Formula & Method & Remark & Adsorption energy from the free atom (negative if bound) [eV] \\
\hline
a single Cu adatom on monolayer WS2 & rev-vdW-DF2 & the same calculation in r2SCAN+rVV10 missed its lab check on metal adatoms & -1.121 \\
one adsorbed Co atom on an V(110) substrate & GGA-PBEsol & the same calculation in r2SCAN+rVV10 missed its lab check on metal adatoms; functionals disagree on its spin & -5.520 \\